[r2SCAN] La2YMgFe (space group P4/mmm): max. atomic-sphere spin moment ms = 0.24 μB
[r2SCAN] CaRu2Ga3 (space group Cmcm): mean Bader charge on calcium atoms = 1.41 e, mean Bader charge on ruthenium atoms = -0.81 e, mean Bader charge on gallium atoms = 0.07 e